First-principles data

compound  space group  system  functional  remark  result
ZnSc4Zr  No. 123  -  GGA-PBEsol  -  ρ_0λ within the basal plane 16.41 10⁻¹⁶ Ω m²; ρλ product along [001] 16.62 10⁻¹⁶ Ω m²; ν_VRH 0.264; longitudinal acoustic velocity (polycrystalline average) 5.198 km/s; polycrystalline shear wave velocity 2.942 km/s; θ_D from elastic constants 349.8 K
TaRhPt2  P4/mmm  -  GGA-PBEsol  doubtful  ρ_0λ within the basal plane 39.19 10⁻¹⁶ Ω m²
HfTaN  No. 156  on the lattice of HfZrN  GGA-PBEsol  -  ρ_0λ within the basal plane 31.04 10⁻¹⁶ Ω m²; ρλ product along [001] 22.28 10⁻¹⁶ Ω m²
BaPt2In  No. 166  -  GGA-PBEsol  -  ρ_0λ within the basal plane 12.68 10⁻¹⁶ Ω m²; ν_VRH 0.308; longitudinal acoustic velocity (polycrystalline average) 3.062 km/s; polycrystalline shear wave velocity 1.613 km/s; θ_D from elastic constants 183.3 K